Calculated properties

| Compound | Space group | System | Functional | Remark | Result |
|---|---|---|---|---|---|
| Ca2TiRh3 | R-3m, #166 | - | PET-OMat-S (machine-learned potential) | - | lowest optical phonon at the zone centre (negative if imaginary) -56.75 cm⁻¹ |
| Ag3Sn2 | C2/m | - | MACE-MPA-0 (machine-learned potential) | doubtful | lowest optical phonon at the zone centre (negative if imaginary) -35.53 cm⁻¹ |
| Ti5Cd3 | Cmmm, #65 | - | PET-MAD-S 1.6 (machine-learned potential) | - | lowest optical phonon at the zone centre (negative if imaginary) 90.90 cm⁻¹ |
| Cs2U2O7 | C2/m, #12 | +2.25% biaxial strain in the (001) plane | PBEsol | - | lowest optical phonon at the zone centre (negative if imaginary) 38.14 cm⁻¹; mean electronic relative permittivity 4.051; long-wavelength refractive index (mean over directions) 2.013 |
| RhNi3Cu4 | I4/mmm | - | MACE-MPA-0 (machine-learned potential) | - | lowest optical phonon at the zone centre (negative if imaginary) 116.7 cm⁻¹ |
| Zr2CdAl | P4/mmm, #123 | - | PBEsol | - | lowest optical phonon at the zone centre (negative if imaginary) 98.05 cm⁻¹ |
| Ta8Mo | I4/mmm | - | SevenNet-l3i5 (machine-learned potential) | - | lowest optical phonon at the zone centre (negative if imaginary) 67.68 cm⁻¹ |
| Y2Co3NiSi4 | C222, #21 | - | PET-OMat-S (machine-learned potential) | - | lowest optical phonon at the zone centre (negative if imaginary) 121.3 cm⁻¹ |
| ordered Hg0.5Zn0.5S0.5Se0.5 | P63mc, #186 | - | PBEsol | - | lowest optical phonon at the zone centre (negative if imaginary) 22.31 cm⁻¹ |
| Co5NiTe8 | F-43m | - | MACE-MPA-0 (machine-learned potential) | - | lowest optical phonon at the zone centre (negative if imaginary) 83.33 cm⁻¹ |
| PbMg2Se2Te | Immm, #71 | - | PET-OMAD-S (machine-learned potential) | - | lowest optical phonon at the zone centre (negative if imaginary) -100.8 cm⁻¹ |
| Ge2H6O2Te | Cmcm, #63 | - | rVV10 | - | lowest optical phonon at the zone centre (negative if imaginary) -61.34 cm⁻¹ |